Simulation summary

DD-PBE0 on HSE06 geometries predicts that interstitial Ru in α-Al2O3 (R-3c) (charge -1, spin 1/2, about C1 symmetry, nucleus: Al with 6 O at 1.80 to 1.99 Å, 4.55 Å from the atom with the most spin) (remark: this charge is never the stable one; the isotropic part lacks core polarization) has a ²⁷Al Fermi contact coupling A_iso of 31.0 MHz and a b(²⁷Al) = (A∥ − A_iso)/2 of 1.75 MHz.

HSE06 gives the boron–nitrogen complex (B_Al–N_i) in aluminum nitride (charge +1, spin 1, about Cs symmetry, nucleus: Al with 4 N at 1.84 to 2.02 Å, 2.02 Å from the atom with the most spin) (remark: the ground state is unsure; the isotropic part lacks core polarization) a ²⁷Al Fermi contact coupling A_iso of 2.67 MHz and a b(²⁷Al) = (A∥ − A_iso)/2 of 2.22 MHz.